When Co15RuAl15B (Cm) is calculated with r²SCAN, the formation energy per atom is -0.48 eV atom⁻¹.

When Ta4Ni20Po3TeSe4 (No. 38) is calculated with r2SCAN+rVV10, the formation energy per atom is -0.27 eV atom⁻¹.

When Nb3MoPdHg3C2 (No. 164) is calculated with r²SCAN, the formation energy per atom is -0.26 eV atom⁻¹.

When the titanium vanadium nickel silicide Ti3V3Ni16Si7 (No. 42) is calculated with r²SCAN, the formation energy per atom is -0.61 eV atom⁻¹.

When the niobium carbide Nb31C32 (No. 221) is calculated with r²SCAN, the formation energy per atom is -0.57 eV atom⁻¹.

When intermetallic Nb2Re (No. 164) is calculated with r²SCAN, the formation energy per atom is -0.25 eV atom⁻¹.

We ran r²SCAN on the yttrium ruthenium arsenide YRu6As4 (No. 187) and found that its formation energy per atom is -0.50 eV atom⁻¹.

When the mercury beryllium telluride HgBe7Te8 (No. 8) is calculated with r2SCAN+rVV10, the formation energy per atom is -0.38 eV atom⁻¹.

We ran r²SCAN on the calcium beryllium phosphide CaBe2P2 (No. 164) and found that its formation energy per atom is -0.86 eV atom⁻¹.

We ran r2SCAN+U on LiMn4(PO4)3 (No. 62) and found that its formation energy per atom is -2.45 eV atom⁻¹.

We ran r²SCAN on the uranium zirconium nitride UZrN2 (No. 166) and found that its formation energy per atom is -1.79 eV atom⁻¹.

We ran r2SCANh on the rubidium mercury hydride Rb2HgH4 (No. 70) and found that its formation energy per atom is -0.14 eV atom⁻¹.